* Sr$_2$TeBr$_2$ (R$\bar{3}$m), 2D form, 1L nanosheet: HSEsol+SOC IP 6.15 eV
* Y$_2$NiF$_8$ (C2/m), (110) surface plane, 16.5 Å slab: HSE03 IP 7.64 eV
* HfSeHBr (R3m), 2D form, 1L nanosheet: r2SCAN+D3(BJ) (remark: doubtful) IP 6.41 eV
* SrV$_2$O$_6$ (C2/c), (001) surface plane, 11.2 Å slab: vdW-DF2 IP 7.00 eV
* AgInS$_2$ (Pmn2$_1$), (100) surface plane, 4.1 Å slab: r²SCAN IP 5.71 eV
* TlCO2H, (001) film, ca. 9 Å thick, outermost oxygen exchanged for selenium: r²SCAN IP 5.83 eV
* MgZnO$_2$ (I4$_1$/amd), (001) surface plane, 6.4 Å slab: GGA-PBEsol IP 4.52 eV
* InAlPSb (Cc), (010) surface plane, 17.0 Å slab: PBEsol+D3(BJ) IP 4.86 eV
* Hg$_2$SeTe (Pmn2$_1$), (100) surface plane, 4.5 Å slab: r²SCAN IP 5.38 eV
* La2STe2 (Cmc21), (100) surface, 9.0 Å film: r²SCAN IP 4.64 eV
* YBiO$_2$I$_2$ (P4mm), 2D form, 3 layers thick: rVV10 (remark: doubtful) IP 6.30 eV
* GaBNP (C2/m), 2D form, 1L nanosheet: r2SCAN+D3(BJ)-ATM IP 5.53 eV
* Sb2SeTe2 (P2/m), sheet, 3 layers: HSE12 IP 5.18 eV
* Pb$_2$CdSe$_3$ (P$\bar{3}$m1), (10$\bar{1}$0) surface plane, 14.6 Å slab: vdW-DF-C09 IP 4.84 eV
* Rb$_4$OBr$_2$ (I4/mmm), (100) surface plane, 13.5 Å slab: PBEsol+D3 IP 1.86 eV
* In2Ga2N3As (R3m), (11-20) surface, 3.5 Å film: r²SCAN IP 5.65 eV
* PtSe$_2$Br$_2$, 2D form: HISS IP 6.86 eV
* Y2ScN3 (Immm), (010) surface, 7.1 Å film: MS-PBEl IP 3.10 eV
* KGdS$_2$ (R$\bar{3}$m), (11$\bar{2}$0) surface plane, 8.1 Å slab: GGA-PBEsol IP 4.54 eV
* permanganate of potash (KMnO4) (Pnma), (001) face, 11.1 Å thin film: LDA+U IP 7.66 eV
* MgHg$_2$Zn$_2$Se$_5$ (I$\bar{4}$m2), (100) surface plane, 6.2 Å slab: r²SCAN IP 5.62 eV
* Zr$_2$TiO$_6$ (P4$_2$/mnm), (100) surface plane, 9.5 Å slab: r²SCAN IP 7.82 eV
* BiAlO$_3$, film, in (100) orientation,, about 8 Å thick, orientation given in the ordered crystal's axes, with lanthanum in place of the outermost bismuth: HSEsol IP 6.34 eV
* Rb$_2$NiSb$_2$ (Cmcm), (100) surface plane, 7.3 Å slab: vdW-DF3-opt1 IP 2.56 eV